[DFT-PBEsol] rhombohedral ScCdInO4 [R3m]: average electron effective mass = 0.24 m0
[DFT-PBEsol] orthorhombic Ca2YInSe5 [Cmc21]: average electron effective mass = 0.39 m0
[PBE+D3(BJ)] thortveitite-type Mg2P2O7, (001) biaxial strain, ε = +1.6%: average electron effective mass = 0.45 m0
[DFT-PBEsol] rhombohedral Sn3Ge3N8 [R-3m], (0001) biaxial strain, ε = +2.25%: average electron effective mass = 0.10 m0
[PBE+D4] orthorhombic Cd8SSeTe6 [Pmm2]: average electron effective mass = 0.05 m0
[DFT-PBE] monoclinic CdScS2Cl [P2/m] (remark: doubtful): average electron effective mass = 0.30 m0
[DFT-PBE] tetragonal Sr2BiNbO6 [P4/mmm] (remark: doubtful): average electron effective mass = 1.66 m0
[DFT-r2SCAN] In6P5As [C222]: average electron effective mass = 0.06 m0
[AM05] rhombohedral BeZnS2 [R3m], +3% biaxial strain parallel to (0001), zero out-of-plane strain: average electron effective mass = 0.39 m0
[DFT-PBEsol] hexagonal GeTe [P63/mmc], lattice fixed to that of SnTe: average electron effective mass = 0.12 m0
[DFT-PBE] tetragonal BaSrTi2O6 [I4mm], +2% [100] uniaxial strain, lateral dimensions fixed: average electron effective mass = 0.59 m0
[PBE+D3(BJ)] monoclinic Al3Se2S [Cm] (remark: doubtful): average electron effective mass = 0.45 m0
[PBEsol+D3] buetschliite (K2CaC2O6), +4.5% [1-100] uniaxial strain, lateral dimensions fixed: average electron effective mass = 1.02 m0
[DFT-PBE] orthorhombic SnSi3O8 [Immm]: average electron effective mass = 0.33 m0
[DFT-PBE] tetragonal HfZrO4 [P-4m2], -1.6% [110] uniaxial strain: average electron effective mass = 0.89 m0
[optB88-vdW] tetragonal Ba2ZrSnO6 [P4/mmm], lattice fixed to that of Pb2ZrSnO6: average electron effective mass = 0.31 m0
[PW91] Li5Cl4Br [I4/mmm], at 4 GPa (remark: doubtful): average electron effective mass = 0.46 m0
[DFT-r2SCAN] K6O2BrI [P4/mmm]: average electron effective mass = 0.37 m0
[r2SCAN+rVV10] orthorhombic CdZnS2 [Ima2], (100) biaxial strain, ε = -1.5%: average electron effective mass = 0.17 m0
[DFT (LDA)] orthorhombic BaSrZr2O6 [Pmm2], +3% [001] uniaxial strain, lateral dimensions fixed: average electron effective mass = 0.58 m0
[SCAN] trigonal TiSiO4 [P-3m1]: average electron effective mass = 1.28 m0
[r2SCAN+rVV10] m-HfO2, +2.4% biaxial strain parallel to (001), zero out-of-plane strain: average electron effective mass = 1.51 m0
[DFT-PBEsol] cubic LaAlO3: average electron effective mass = 0.52 m0
[DFT-PBEsol] Ge5SiN8 [F-43m], -2% biaxial strain in the (001) plane: average electron effective mass = 0.36 m0